First-principles data

crystal & symmetry & functional & direct-transition absorption onset at α = 1 × 10⁴ cm⁻¹ [eV] & calculated absorption edge offset above E_g [eV] & direct-transition absorption onset at α = 10 × 10⁴ cm⁻¹ [eV] & α_direct at λ = 589 nm [per μm] & η_max of an ideal 0.5 μm thick solar cell (direct transitions only) [%] \\
\hline
Ba2GeS3F2 & Pnma & r²SCAN shifted to the HSE06 gap & 4.03 & 0.24 & 4.11 & 0.00 & 0.0 \\